First-principles data

- TiZr2Br6 (Cm, monoclinic): rev-vdW-DF2 calculated density 5.44 g/cm^3, energy above the convex hull of competing phases 15 meV per atom
- K2NbO3F (I4mm): HSE06 hybrid DFT calculated bandgap energy 3.08 eV
- Pb2PoTe (P4/mmm): derived from perturbation theory for the dielectric response (r²SCAN) largest principal refractive index 5.39, average Born effective charge of Pb 6.21 e
- NiTiK2H6 (P-3m1, trigonal), spin-paired calculation: r²SCAN+rVV10 volume per atom 13.8 Å³/atom
- RhYGeH (P4/nmm, tetragonal): DFT (PBEsol) intrinsic coherence length ξ0 546 nm, product λ⟨ω²⟩ of EPC constant and mean square phonon frequency 807 meV², London penetration depth λL in the clean limit 62 nm, ωln 21.5 meV
- rhombohedral BaTiO3 (R3m): GW (G0W0@r²SCAN) calculated bandgap energy 4.25 eV; vs experiment: BaTiO3 (tetragonal, P4mm): band gap = 3.2 eV
- Li3P (P6/mmm, hexagonal): r2SCAN meta-GGA magnetization M 0.00 Bohr magnetons per atom
- TaTl3Se4 (I-43m, cubic): an optimally tuned hybrid (PBE-based) optimally tuned αSR 24.9 %, ⟨r²⟩ − ⟨r⟩² of the Wannier function used for tuning 5.33 Å²
- BaNi2 (P6/mmm): r2SCAN meta-GGA magnetization M 0.00 Bohr magnetons per atom
- Pt3PdS4 (Cmmm, orthorhombic), temperature: 300: Boltzmann equation in PET-MAD, on a structure that the potential relaxed and DFT didn't coherence (tunnelling) conductivity normalised to total κL at 300 K (BTE, MLIP force constants) 0.0 %, fractional four-phonon scattering rate Γ4/Γ_tot of heat-carrying phonons at 300 K from the Boltzmann transport equation (BTE) using an ML interatomic potential 10 %, phonon MFP at 50% of cumulative κL at 300 K from the Boltzmann transport equation with an MLIP 153.6 nm
- CaCs2SiO4 (I-4, tetragonal): DD-r²SCANH with spin-orbit coupling calculated bandgap energy 7.19 eV
- EuTe2 (P4/nmm, tetragonal): r²SCAN+rVV10 E_f -1.34 eV per atom